DFT results

hexagonal CoSi2 in P6/mmm, under 4 GPa pressure by SevenNet-l3i5 (machine-learned potential) → enthalpy relative to the P-3m1 structure 327.1 meV/atom